Simulation summary

According to r²SCAN, a neutral vacancy on the palladium sublattice (V<sub>Pd</sub>) in Pt<sub>5</sub>PdAg<sub>2</sub> (No. 12) (32-atom cell, from the pure elements) has a ΔE<sub>f</sub> of 0.64 eV.
At the HSE level, a neutral vacancy on the arsenic sublattice (V<sub>As</sub>) (next to 2 Al and 2 In) in ordered In<sub>0.25</sub>Al<sub>0.75</sub>P<sub>0.5</sub>As<sub>0.5</sub> (No. 38) (32-atom cell, from the pure elements) (remark: doubtful: it includes the strain energy of another functional's geometry) shows a ΔE<sub>f</sub> of 3.03 eV.
According to HSE, a neutral vacancy on the tungsten sublattice (V<sub>W</sub>) in NbW (No. 129) (32-atom cell, W-rich) (remark: doubtful: it includes the strain energy of another functional's geometry) has a ΔE<sub>f</sub> of 4.14 eV.
According to DFT-LDA, a neutral vacancy on the phosphorus sublattice (V<sub>P</sub>) (site 2 of 6) in In<sub>3</sub>AlNP<sub>3</sub> (No. 160) (48-atom cell, from the pure elements) (remark: doubtful: it includes the strain energy of another functional's geometry) has a ΔE<sub>f</sub> of 3.75 eV.
At the r²SCAN level, a neutral Si vacancy (site 4 of 10) in SnGe3Si10 (R3m) (42-atom cell, from the pure elements) shows a ΔE<sub>f</sub> of 1.10 eV.
According to GGA-PBEsol, a neutral La vacancy (site 1 of 2) in MgLaSn (P63/mmc) (36-atom cell, from the pure elements) has a ΔE<sub>f</sub> of 3.04 eV.
According to BLYP, neutral antisite palladium on the tin sublattice (Pd<sub>Sn</sub>) (site 2 of 3) in Sr<sub>2</sub>PdCu<sub>3</sub>Sn<sub>4</sub> (No. 115) (30-atom cell, from the pure elements) (remark: doubtful: it includes the strain energy of another functional's geometry) has a ΔE<sub>f</sub> of -0.94 eV.
At the HSE level, a neutral Cu-on-Sb antisite (site 1 of 3) in Cu11Sb3 (Pm) (28-atom cell, Cu-rich) (remark: doubtful: it includes the strain energy of another functional's geometry) shows a ΔE<sub>f</sub> of 0.09 eV.